Computed values

Formula, Space group, Functional, Result
Ag₂MnSnTe₄, "Pmn2₁, orthorhombic", r2SCAN+rVV10, average Ag Bader charge 0.14 e; average Mn Bader charge 0.96 e; average Sn Bader charge 0.83 e; average Te Bader charge -0.52 e
CoTiF6, C2/m, r2SCAN+U, calculated energy gap 2.94 eV
C₆H₄BrClO, "P2₁/c, monoclinic", r2SCAN+rVV10 shifted to the HSE06 gap, optical absorption edge at 1 μm⁻¹ (direct transitions only) 4.48 eV; calculated offset of the absorption onset above the band gap 0.00 eV; optical absorption edge at 10 μm⁻¹ (direct transitions only) 4.71 eV; direct optical absorption coefficient α at λ = 589 nm 0.00 per μm; theoretical maximum power conversion efficiency of a 0.5 μm thick solar cell from direct absorption 0.0 %
Sc₆AgTe₂, "P6̄2m, hexagonal", r2SCAN meta-GGA, number of electrons in occupied 3d states per Sc atom 2.0; occupied Sc 3d band center relative to the Fermi level -1.34 eV; number of electrons in occupied 4d states per Ag atom 9.7; occupied Ag 4d band center relative to the Fermi level -5.72 eV; number of electrons in occupied 5s states per Te atom 1.7; occupied Te 5s band center relative to the Fermi level -12.76 eV